With HSEsol, we obtain for orthorhombic AuGaS2 (Ibam, no. 72) an average volume per atom of 21.9 A^3/atom.

With r2SCAN+U, we obtain for orthorhombic Sr3Cu4O8 (Ibam, no. 72) an average volume per atom of 13.7 A^3/atom.